Q: What does r2SCAN give for a CaYPd4Al2(11-20) slab (P-6m2, hexagonal) (10.8 Å film)?
A: The work function is 3.80 eV.

Q: What does r2SCAN+rVV10 give for CaMn4Al8 (I4/mmm, tetragonal) (remark: not the ground state; doubtful)?
A: The density of states within about 0.4 eV of the Fermi level is 0.646 states/eV per atom.

Q: What does PBEsol give for a substitutional phosphorus impurity at the oxygen site (PO) (site 1 of 2) in red lead (Pb3O4) (1 in 16)?
A: The calculated gap between filled and empty levels is 0.051 eV.

Q: What does PET-OMat-S (machine-learned potential) give for the (11-20) surface of Sb4Te3 (R-3m) (8.6 Å film)?
A: The surface energy is 0.30 J/m².

Task: estimate the PET-MAD-S 1.6+D3(BJ) (machine-learned potential) result for In8Al2As8BiSb (Pm, monoclinic).
Answer: shear modulus (Hill average) 23.64 GPa, Young's modulus (Hill average) 62.06 GPa, highest zone-centre vibration of the computed cell 356.9 cm⁻¹, energy of mixing from In4AlAs4Sb and In4AlAs4Bi in the R3m structure -0.030 meV/atom, Poisson's ratio (Hill average) 0.312 and longitudinal speed of sound in a polycrystal 3.949 km/s

Q: What does WC give for KRbCdSiS4 (I222) (remark: doubtful)?
A: The hole mass (harmonic mean over directions) is 1.774 m_e.

Q: What does HSE06 give for a 2D form of FeCuO (P4/nmm, tetragonal) (2 layers) (remark: not the ground state)?
A: The calculated band gap is 0.00 eV.

Q: What does HSE06+D3(BJ) give for TaPtSSe3 (P3m1, trigonal)?
A: The density of states within about 0.4 eV of the Fermi level is 0.252 states/eV per atom.

Task: estimate the PET-MAD-S 1.6 (machine-learned potential) result for Pd2Sn2Te7Se (P1, triclinic).
Answer: elastic Debye temperature 106.4 K

Q: What does PBEsol give for a neutral Co-on-Mn antisite in MoMn2Co (Fm-3m) (32-atom cell) (remark: doubtful)?
A: The density of states within about 0.4 eV of the Fermi level is 0.771 states/eV per atom, the spin polarisation near the Fermi level is -6.33 %, the net spin moment of the cell is 38.21 μB and the largest spin moment on one atom is 2.071 μB.

Q: What does HSE06 give for a neutral Si vacancy (site 2 of 4) in Ge3Si7 (I-4m2) (50-atom cell, Si-rich) (remark: doubtful: it includes the strain energy of another functional's geometry)?
A: The formation energy is 4.39 eV.

Q: What does PET-OMAD-S (machine-learned potential) give for Y2Sc2Ge2N (I4/mmm, tetragonal)?
A: The formation energy is -1.31 eV per atom.

Task: estimate the PBEsol result for neutral antisite aluminum on the arsenic sublattice (AlAs) (site 3 of 7) in InGa3Al3As7 (R3m, rhombohedral) (42-atom cell, from the pure elements) (remark: doubtful: it relaxed to a cell whose proportions differ from the given one's by over 8%).
Answer: formation energy 2.57 eV

Task: estimate the PBEsol result for a substitutional tin impurity at the vanadium site (Sn_V) in VW2B2 (P4/mbm, tetragonal) (1 in 6).
Answer: density of states within about 0.4 eV of the Fermi level 0.436 states/eV per atom

Q: What does HSE06 give for a film, in (100) orientation, of SrPd2InSn (about 9 Å thick (on the ordered crystal's own axes))?
A: The work function is 3.76 eV.

Task: estimate the HSE06 result for a NaCNS(110) slab (Pnma, orthorhombic) (9.6 Å film).
Answer: surface energy 0.21 J/m²